Calculated properties

CmHSe (P-6m2) by HSE06 hybrid DFT -> theoretical lowest direct bandgap 2.84 eV, bandgap calculated with spin–orbit coupling (SOC) 2.05 eV